DFT-PBEsol gives Zn4SSe3 in Pm a ρ of 5.098 g cm⁻³, a mean nearest-neighbour distance of 2.382 Å, a lattice parameter a of 6.456 Å, a b-axis lattice constant of 3.933 Å, a c of 6.807 Å and a lattice angle β of the conventional cell of 90.02 degrees. mBJ predicts that monoclinic CuGaMg4O6 in P2/m (8 GPa) (remark: doubtful) has a hole eff. mass (directional harmonic avg.) of 5.023 m_e. DFT-PBE predicts that trigonal ordered HgS0.5Se0.5 in P3m1 (biaxially strained by -2% in the (0001) plane) has a lattice parameter a of 4.250 Å, a c of 7.221 Å, a ρ of 7.531 g cm⁻³, a mean nearest-neighbour distance of 2.610 Å, a shortest Se–neighbor distance in the first coordination shell of 2.675 Å and a d_max from Se to its first coordination shell of 2.702 Å. rVV10 predicts that InGa3N3Sb in P3m1 (-0.8% biaxial strain in the (0001) plane) has a volume of 16.4 Å3/atom. PBE+rVV10L gives orthorhombic BePtSe3 in Cmcm (4 GPa) a density of electronic states g(E) within roughly 0.2 eV on either side of the Fermi level of 0.248 states/eV per atom. DFT-PBEsol predicts that monoclinic AgAuPt2 in P2/m (biaxially strained by -0.75% in the (001) plane) has a volume of 15.6 Å3/atom. MACE-MPA-0 (machine-learned potential) gives YTaS4 in P-4m2 a formation energy per atom of -1.10 eV atom⁻¹. DFT (r2SCAN) gives rhombohedral C2NbSc in R-3m (biaxially strained by +1% in the (0001) plane) (remark: doubtful: it includes the strain energy of another functional's geometry) an E_strained − E_unstrained of 3.315 meV per atom.